r²SCAN gives the 24 Zn atoms in low-density amorphous structure of InGaZnO$_4$ at 4.75 grams per cubic centimetre (defect-free, melt-quenched sample 5) (remark: such values missed their lab check; a learned potential made the glass) a ⁶⁷Zn C_Q magnitude averaged over all sites of 24.1 MHz and a mean absolute ⁶⁷Zn quadrupolar coupling constant C_Q over the 23 sites coordinated by 4 O atoms of 23.0 MHz.